r2SCAN run on tetragonal Cu2CdGeTe4 (#121), indium-for-cadmium substitution (In_Cd), 1-in-5 replacement finished: length of lattice vector a = 6.193 angstrom, lattice constant c = 12.06 angstrom, average bond length at the dopant site (4 nearest neighbors) = 2.844 angstrom, atomic volume change ΔΩ/Ω0 = 0.910 %
r2SCAN run on rhombohedral CsTlO2 (#166), (11-20) surface plane, 5.3 Å slab finished: VBM depth below vacuum = 4.30 eV
LDA run on orthorhombic Mg2ZnS2Te (#36) finished: calculated Eg = 2.35 eV
r2SCAN run on orthorhombic Cs3H2F (#71), (001) surface plane, 19.6 Å slab finished: VBM depth below vacuum = 3.16 eV
PBEsol run on ScIn4N5 (Cm), neutral In vacancy (site 4 of 4), 30-atom cell finished: total spin magnetic moment of the cell = 3 Bohr magnetons, maximum local spin moment = 0.600 Bohr magnetons
MS-PBEl run on D03 V3Al, (110) surface plane, 6.4 Å slab finished: electronic DOS in a window of about ±0.2 eV centered on the Fermi energy = 1.040 states/eV per atom
GW (G0W0 from r2SCAN) run on Sn4TeS7 (P3m1), sheet, 1 layer finished: calculated Eg = 2.46 eV
r2SCAN+SOC run on tetragonal WIr2In (#123) finished: formation energy = -0.22 eV per atom
PBEsol run on Hf3ZrTiSe10, freestanding sheet (remark: doubtful: it relaxed to a cell whose proportions differ from the given one's by over 8%) finished: VBM depth below vacuum = 5.32 eV
HSEsol run on orthorhombic HgZnS2 (#26), (010) surface plane, 6.9 Å slab (remark: doubtful: it includes the strain energy of another functional's geometry) finished: surface energy γ = 0.26 J/m2
HSE06 run on tetragonal IrCoNi4Al6 (#107), neutral nickel-on-aluminum antisite defect (Ni_Al) (next to 6 Al, 2 Co, 2 Ir and 4 Ni), 24-atom simulation cell, with respect to the elemental phases (remark: doubtful: it includes the strain energy of another functional's geometry) finished: formation energy = 1.82 eV
HSE06 run on In6Ga2TeSe7, neutral tellurium-on-gallium antisite defect (Te_Ga) (next to 1 In, 1 Se and 2 Te) in a sheet, 32 atoms per supercell finished: EA = 4.70 eV
HSE06 run on tetragonal Li2RaGeSe4 (#121), (100) surface plane, 7.0 Å slab finished: EA = 3.29 eV
HSE12s run on Ca2MnBr6, neutral calcium vacancy defect (Vac_Ca) in a sheet, 27 atoms per supercell finished: calculated largest gap near EF = 3.314 eV, calculated gap between the highest occupied and lowest unoccupied levels = 1.061 eV, total spin magnetic moment of the cell = 13 Bohr magnetons, maximum local spin moment = 4.617 Bohr magnetons
HISS run on Ca3UO6 (R-3), Cu substituting for Ca, 1 in 12 finished: calculated gap between the highest occupied and lowest unoccupied levels = 4.442 eV, total spin magnetic moment of the cell = 1 Bohr magnetons, maximum local spin moment = 0.762 Bohr magnetons
PBEsol run on CdInSbSe, (11-20) slab, ~9 Å thick, indexed on the ordered crystal's axes, outermost Sb replaced by As finished: mean distance to the closest neighbouring atom = 2.640 angstrom, vertical distance between the top and bottom atoms = 7.275 angstrom, nearest-neighbour separation between a substitutional atom and the host film = 2.602 angstrom
r2SCAN run on tetragonal CdZnSiGeAs4 (#82) finished: Debye temperature from elastic constants = 317.7 K
MS-PBEl run on tetragonal Ba3ZrTa2O9 (#123), sulfur-for-oxygen substitution (S_O) (site 2 of 4), 1-in-18 replacement finished: electronic DOS in a window of about ±0.4 eV centered on the Fermi energy = 0.187 states/eV per atom
r2SCAN+rVV10 run on triclinic CrGe2F6 (#2), freestanding sheet, 1L finished: mean distance to the closest neighbouring atom = 1.869 angstrom, vertical distance between the top and bottom atoms = 4.421 angstrom, length of lattice vector a = 4.706 angstrom, cell parameter along the b axis = 4.844 angstrom
mTASK run on tetragonal RbAgBr3 (#87), neutral oxygen at an interstitial site (O_i), 30 atoms per supercell finished: electronic DOS in a window of about ±0.4 eV centered on the Fermi energy = 0.223 states/eV per atom
PBEsol run on trigonal Ni3Au2CuSn6 (#162), (10-10) surface plane, 12.2 Å slab finished: WF = 4.59 eV
r2SCAN run on GeSi5 (Cc), neutral Si vacancy (site 1 of 5), 72-atom cell (remark: doubtful: the moment doesn't fit the electron count, so bands are partly filled on this k-mesh) finished: total spin magnetic moment of the cell = 1 Bohr magnetons, maximum local spin moment = 0.174 Bohr magnetons
PBEsol run on D03 triiron silicide, molybdenum-for-iron substitution (Mo_Fe) (next to 4 Fe and 4 Si), doped with 16.7% molybdenum finished: length of lattice vector a = 5.653 angstrom, average bond length at the dopant site (8 nearest neighbors) = 2.502 angstrom, atomic volume change ΔΩ/Ω0 = 6.914 %
PBEsol run on orthorhombic Pb4SeTeS2 (#65) (remark: doubtful: the cell and its end members may not have kept one structure) finished: enthalpy of mixing ΔH_mix from the Cmmm end members Pb4SeTe3 and Pb4SeS3 = 39.84 meV atom⁻¹
PBEsol run on trigonal Y3Rh2AuIn3 (#157), neutral gold-on-rhodium antisite defect (Au_Rh), 27 atoms per supercell finished: electronic DOS in a window of about ±0.4 eV centered on the Fermi energy = 0.613 states/eV per atom
r2SCAN run on tetragonal Ba2As (#139) finished: electronic DOS in a window of about ±0.2 eV centered on the Fermi energy = 0.541 states/eV per atom
AM05 run on trigonal RbGaPH (#156) finished: calculated largest gap near EF = 1.552 eV, calculated gap between the highest occupied and lowest unoccupied levels = 1.552 eV
r2SCAN run on tetragonal FeCoPd6 (#123), nickel-for-cobalt substitution (Ni_Co), 1-in-4 replacement (remark: doubtful) finished: substitution energy E_sub = 0.04 eV
PBEsol run on VSnSe4, sheet finished: WF = 5.47 eV
HSE06 run on monoclinic Cd3Zn2SSe4 (#8), neutral selenium vacancy defect (Vac_Se) (next to 3 Cd and 1 Zn), 30-atom simulation cell, with respect to the elemental phases (remark: doubtful: it includes the strain energy of another functional's geometry) finished: formation energy = 2.68 eV
r2SCAN+D3(BJ) run on tetragonal Au2InAl3 (#115), neutral gold-on-indium antisite defect (Au_In), 24-atom simulation cell, with respect to the elemental phases (remark: doubtful: it includes the strain energy of another functional's geometry) finished: formation energy = 0.49 eV
HSE06 run on tetragonal Ag2CuPS4 (#82), germanium-for-phosphorus substitution (Ge_P), 1-in-4 replacement finished: calculated largest gap near EF = 2.343 eV, calculated gap between the highest occupied and lowest unoccupied levels = 0.000 eV